First-principles data

PBEsol predicts that NiAu8 (I4/mmm) (+2% axial strain in the [100] direction) has a volume of 16 Å³ per atom.
GFN1-xTB (tight binding) predicts that GeSi7 (R-3m) has a volume of 22 Å³ per atom.